[r2SCAN] rhombohedral Ca2Pt3Sn (space group No. 166): cell volume per atom = 20 Å3/atom
[r²SCAN+U] monoclinic Na2NiInO4 (space group No. 10): Fermi-level density of states = 0.12 per eV per atom
[r2SCAN] monoclinic Ca2PaNpO8 (space group No. 10): electron density-of-states effective mass = 9.3 m₀, conduction-band effective DOS at 300 K = 7.1e+20 per cm³, energy separation to the next conduction band = 0.44 eV, effective mass of holes = 2.5 m₀, density-of-states mass md* for holes = 3.2 m₀, effective valence band density of states (300 K) = 1.4e+20 per cm³
[r2SCAN] filled skutterudite CaFe4As12: magnetic moment per atom = 0.0 μB/atom